First-principles data

crystal & functional & remark & site-to-site jump frequency per path along the second-easiest direction at 250 °C [s⁻¹] & site-to-site jump frequency per path along the second-easiest direction at 400 °C [s⁻¹] \\
\hline
Na monomer on W(100) & transition-state theory on r2SCAN+rVV10 & this method missed its lab check on barriers; the program warned about an electronic state; the slab's magnetism may be an artefact; only a scale, as the barrier is under 3 kT & 1.2e+11 & 2.3e+11 \\